Formula & Symmetry & Case & Functional & Remark & Result \\
\hline
amorphous In-Ga-Zn-O (In:Ga:Zn = 2:1:2) & - & H atom (of a hydroxyl; nearest O at 0.976 and 2.31 Å; its O has Zn at 2.03 Å (which has 5 O), Zn at 2.10 Å (4 O), In at 2.23 Å (5 O)) at interstitial H (charge +1; as a hydroxyl; nearest metals Zn at 2.5 Å, Zn at 2.6 Å, In at 2.8 Å, Zn at 2.9 Å and Zn at 3.0 Å) & r2SCAN & such values missed their lab check, which had only other elements; a learned potential made the glass & C_Q(²H) 0.270 MHz; asymmetry parameter η of the electric field gradient tensor 0.02 \\
the gas-phase dissociation BMe2I⁺ → BMe2⁺ + I & - & - & ωB97M-V//ωB97X-D3(BJ) & not checked against measurements & E_diss at 0 K 0.47 eV \\
gas-phase reaction GeH3(NHMe) → GeH3 + NHMe & - & - & a collision-limit estimate on ωB97M(2)//PBE0-D3(BJ) & not checked against measurements & upper limit of log10 k∞ (k∞ in s⁻¹) at 200 °C -17.8; upper limit of log10 k∞ (k∞ in s⁻¹) at 300 °C -11.5; upper limit of log10 k∞ (k∞ in s⁻¹) at 400 °C -7.1 \\
4H-SiC & - & interstitial Ti (Ti_i), 4H polytype, charge +1, spin 3/2, about C3v symmetry, nucleus: Ti with 6 C at 2.12 to 2.34 Å and 6 Si at 2.22 to 2.47 Å, part of the defect and with the most spin & HSE06 & not checked against measurements & ⁴⁷Ti QCC 8.65 MHz; ηQ 0.00 \\
amorphous SiO2 with 4.1 OH per nm² & - & bis(cyclopentadienyl)ruthenium adsorbed, 1.45 nm² cell & rev-vdW-DF2//r²SCAN+rVV10 & not checked against measurements; one patch of a glass that a learned potential made; the slab has a lower form & energy change on adsorption of the intact molecule (negative if bound) -0.93 eV \\
surface reaction MoO(OH)Br2_ads → MoOBr2_ads + OH_ads over Mo(111) & - & - & harmonic transition-state theory on rev-vdW-DF2 & this method missed its lab check on barriers & log10 kf(200 °C) in s⁻¹ 9.8; log10 kf(300 °C) in s⁻¹ 10.3; log10 kf(400 °C) in s⁻¹ 10.7; log10 of the reverse reaction rate per site in s⁻¹ at unit coverages and 300 °C 7.7 \\
ferroelectric LiNbO3 & No. 161 & Zn substituting for Li (Zn_Li) & DD-RSH-CAM & - & nearest-neighbour Zn–O distance, charge state +1 2.03 Å; off-center displacement of Zn (charge state +1) 0.02 Å; nearest-neighbour Zn–O distance, charge state 0 2.04 Å; off-center displacement of Zn (charge state 0) 0.03 Å \\
one F atom on free-standing monolayer 1H-MoS2 with O in place of one S of the upper face & - & where it lands from below & rev-vdW-DF2 on r²SCAN+rVV10 geometries & - & total spin magnetic moment 1 Bohr magnetons \\
gaseous SnH2(tBu)⁻ & - & singlet, anion of: (tert-butyl)dihydridotin & ωB97X-D3(BJ) & - & ZPE correction 3.587 eV \\
octafluorocyclobutane adsorbed on bare Si(100), with buckled dimers (p(2×2)) & - & molecular adsorption, coverage 0.85 nm⁻² & RPBE-D3//r²SCAN+rVV10 & the same calculation in r2SCAN+rVV10 missed its lab check; at best metastable, as a reacted form is lower in r2SCAN+rVV10 & E_slab+ads − E_slab − E_ads,free -0.21 eV \\
gas-phase reaction Si(CH3)2(N(CH3)2)2 + HOSiH2OSiH2OH → Si(CH3)2(N(CH3)2)(OSiH2OSiH2OH) + HN(CH3)2 & - & second reactant: a molecular model of a pair of neighbouring silanols; surface modeled: silica & ωB97M-V//ωB97X-D3(BJ) & not checked against measurements & heat of reaction ΔH at 298 K -93.1 kJ mol⁻¹; Gibbs free energy change for the reaction at 100 °C and 1 bar -81.9 kJ mol⁻¹; Gibbs free energy change for the reaction at 200 °C and 1 bar -78.9 kJ mol⁻¹; Gibbs free energy change for the reaction at 300 °C and 1 bar -75.7 kJ mol⁻¹; Gibbs free energy change for the reaction at 400 °C and 1 bar -72.5 kJ mol⁻¹ \\
ZrHCl → ZrCl + H (gas phase) & - & - & B2GP-PLYP-D3(BJ)//ωB97X-D3(BJ) & not checked against measurements; a ground state's spin is unsure & bond dissociation energy at 0 K 3.08 eV \\
Ge-substituted perovskite SrTiO3 (1 Ge on Ti sites per 8 formula units) & - & stress-free, space group R3, pseudocubic axes a ≤ b ≤ c & PBEsol & not checked against measurements; its symmetry isn't settled & a-axis length 3.879 Å; unit-cell edge length b 3.879 Å; unit cell parameter c 3.879 Å; volume per f.u. 58.36 Å3; ⟨B–X–B⟩ angle (B = octahedral cation, X = bridging anion) 172.4 deg; largest deviation of α, β or γ from 90° 0.1 deg \\
SiH2(NMe2)2 adsorbed on hydroxylated α-Al2O3(0001), with 15.3 bridging OH per nm² & - & molecular adsorption, coverage 0.73 nm⁻² & r²SCAN+rVV10 & - & distortion energy of the surface on adsorption 0.05 eV; adsorbate strain energy (distortion/interaction analysis) 0.29 eV; interaction energy (E_int) of the distorted fragments, adsorbate and surface -1.02 eV; ΔEc,nl on adsorption (nonlocal dispersion term) -0.48 eV \\
Zn and Ge co-doped wurtzite AlN (12.5% and 12.5% of cation sites, respectively) & - & zero pressure, one Al36Zn6Ge6N48 SQS, single-domain state & r2SCAN & the same calculation in r2SCAN+rVV10 missed its lab check & 33 component of the piezoelectric strain tensor d 4.1 pm/V; 31 component of the piezoelectric strain tensor d -1.8 pm/V; 15 component of the piezoelectric strain tensor d -2.9 pm/V; piezoelectric strain coefficient d33,f of a laterally clamped film, along c 3.10 pm/V \\
Cl at the grain boundary of a Σ3 (112)[1-10] symmetric tilt bicrystal of fcc Rh & - & 1.41 at/nm² of solute & r2SCAN & this method missed its lab check & minimum segregation energy over all sites, relative to the most stable bulk Rh site (negative if bound) -1.16 eV \\